* Ca2ZnGe (space group Fm-3m, no. 225), constrained to the Ca2ZnSn lattice: r2SCAN bulk modulus K 27 GPa
* ordered ZrS0.5Se1.5 (space group Cm, no. 8): rVV10 (remark: doubtful: it relaxed to a cell whose proportions differ from the given one's by over 8%) bulk modulus K 82 GPa
* YCuC (space group P42/mmc, no. 131): PBEsol bulk modulus K 127 GPa
* Cu3IrGa8 (space group Pm-3m, no. 221): HSE06 bulk modulus K 90 GPa
* TaCo5Zn4 (space group P4/mmm, no. 123), constrained to the TaPd5Zn4 lattice: r2SCAN bulk modulus K 65 GPa
* In5GaP5As (space group P3m1, no. 156): GFN1-xTB (tight binding) bulk modulus K 66 GPa
* Ca2Ir4GaSi3 (space group P-4m2, no. 115): SevenNet-l3i5 (machine-learned potential) bulk modulus K 160 GPa
* YRhH6 (space group R-3m, no. 166): PET-OMat-S (machine-learned potential) bulk modulus K 67 GPa